| formula | symmetry | system | theory | remark | defect formation energy [eV] |
|---|---|---|---|---|---|
| ordered Ge₀.₇₅Si₀.₂₅ | C2/m, monoclinic | neutral Si on the Ge site (next to 4 Ge), Si-rich chemical potentials, 32 atoms per supercell, biaxial ε_∥ = +1% in (11-20) | MACE-MPA-0 (machine-learned potential) | - | 0.04 |
| titanium monosilicide | Cmmm, orthorhombic | neutral Si vacancy, supercell of 32 atoms, under titanium-rich conditions | MACE-MPA-0 (machine-learned potential) | - | 0.74 |
| Hf₂CSn MAX phase | - | neutral Hf on the Sn site, 32-atom supercell, referenced to the pure elements | MACE-MPA-0 (machine-learned potential) | - | 1.44 |
| TaWS₄ | P-6m2, hexagonal | neutral W vacancy, 24-atom supercell, referenced to the pure elements | PBE+D3(BJ) | - | 6.32 |
| ordered Si₀.₅Ge₀.₅ | Pmc2₁, orthorhombic | neutral Si vacancy (next to 3 Ge and 1 Si), supercell of 24 atoms, under germanium-rich conditions | MS2 | doubtful: it includes the strain energy of another functional's geometry | 3.53 |
| tetraindium tritelluride | R-3m, rhombohedral | neutral Te vacancy (site 2 of 2), supercell of 28 atoms, under tellurium-rich conditions | GGA-PBE | doubtful: it includes the strain energy of another functional's geometry | 1.38 |
| ordered Ta₀.₅Nb₀.₅C | P4/mmm, tetragonal | neutral Ta on the Nb site, 32-atom supercell, referenced to the pure elements | GGA-PBE | doubtful: it includes the strain energy of another functional's geometry | -0.12 |
| ordered Mg₀.₅Hg₀.₅Se | Cm, monoclinic | neutral Hg vacancy, 36-atom supercell under +2% (10-10) biaxial strain ({211} of the parent cubic lattice), pure-element chemical potentials | DFT-LDA | - | 2.49 |
| Bi₂TiWO₈ | C2, monoclinic | neutral Bi vacancy (site 1 of 2), 24-atom supercell, referenced to the pure elements | r2SCAN+rVV10 | doubtful: it includes the strain energy of another functional's geometry | 7.29 |
| Ru₂ZnGe | P4/mmm, tetragonal | neutral O in an interstitial position, 32-atom supercell, referenced to the pure elements | GGA-PBEsol | - | -0.17 |
| Mg₂Zr₃O₈ | P6₃mc, hexagonal | neutral O vacancy (next to 1 Mg and 3 Zr), 26-atom supercell, referenced to the pure elements | GGA-PBE | - | 6.81 |
| orthorhombic perovskite potassium metaniobate | - | neutral Li in an interstitial position, 30-atom supercell, referenced to the pure elements | GGA-PBE | - | -0.27 |
| Ga₆PSb₅ | P1, triclinic | neutral Ga on the Sb site (site 5 of 5), 24-atom supercell, referenced to the pure elements | optB88-vdW | doubtful: it includes the strain energy of another functional's geometry | 0.47 |
| hexagonal lanthanum trichloride | - | neutral Cl vacancy, supercell of 24 atoms, under lanthanum-rich conditions | r2SCAN+rVV10 | doubtful: it includes the strain energy of another functional's geometry | 0.59 |
| CaLaAlO₄ | I4mm, tetragonal | neutral Ca vacancy, 35-atom supercell, referenced to the pure elements | PBE+D3 | doubtful: it includes the strain energy of another functional's geometry | 8.48 |
| ordered HgSe₀.₅Te₀.₅ | R3m, rhombohedral | neutral Hg vacancy (next to 3 Se and 1 Te), 28-atom supercell, referenced to the pure elements | GGA-PBE | doubtful: it includes the strain energy of another functional's geometry | 1.01 |